Calculated properties

DFT (PBEsol) predicts that LiBiOSe [P4/nmm, tetragonal] ((001) biaxial strain, ε = -0.75%) (remark: without LO-TO splitting) has a maximum zone-center phonon frequency (no LO-TO splitting) of 468 cm^-1. DFT (PBEsol) gives MgAg2GeS4 [I-4] (on the lattice of MgAg2SnS4) (remark: without LO-TO splitting) a maximum zone-center phonon frequency (no LO-TO splitting) of 337 cm^-1. GLLB-SC predicts that ScInW2N6 [Pm] (-2% biaxial strain in the (100) plane) has a calculated min. direct gap of 2.884 eV. DFT (PBEsol) gives LuCoSi [P4/nmm, tetragonal] an electronic density of states near the Fermi level (within about 0.4 eV) of 0.753 states/eV per atom and a highest Gamma-point phonon wavenumber of the calculated cell of 375.4 cm^-1. r2SCAN+D3(BJ) predicts that InGaS3 [Cmc21, orthorhombic] (uniaxial strain ∥ [100]: -2%) has an energy relative to the unstrained structure of 2.994 meV per atom and a σ_uniaxial (tensile > 0) of -2.182 GPa. HSE12 predicts that Ba2LaNdN2 [P4mm] has an electronic density of states near the Fermi level (within about 0.4 eV) of 0.564 states/eV per atom, a spin polarisation of the electronic states near the Fermi level of 39.50 % and a maximum spin magnetic moment on a single atom of 2.831 Bohr magnetons. DFT (LDA) predicts that Rh3Ag2Sb [P-3m1, trigonal] has an electronic density of states near the Fermi level (within about 0.2 eV) of 0.912 states/eV per atom. SG4 gives TiMo [I4/mmm, tetragonal] (constrained to the TiNb lattice) an electronic density of states near the Fermi level (within about 0.2 eV) of 1.478 states/eV per atom.